DFT results

- tetragonal cesium cadmium fluoride (Cs$_2$CdF$_4$) in I4/mmm: r²SCAN CBM effective mass 0.49 m₀